Calculated properties

Compound	Method	Remark	Result
amorphous Ga23Sb7Se70	r2SCAN+rVV10	a learned potential made the glass	material density 4.694 g/cm³; Young's modulus 22.0 GPa; mean nearest-neighbour bond distance 2.462 Å; formation energy relative to the pure elements -0.344 eV/atom
amorphous B60Si40 oxynitride with 15% N	r2SCAN	a learned potential made the glass	static dielectric constant 4.01